DFT results

According to LDA, Li1 O2 Ta1 (No. 194) has a K0 of 184 GPa. According to r2SCAN, chalcopyrite magnesium silicon arsenide has a K0 of 66 GPa. According to LDA, LiScAgAl (F-43m) has a K0 of 90 GPa. At the LDA level, Bi1 Sb1 Sc2 (No. 194) shows a K0 of 73 GPa.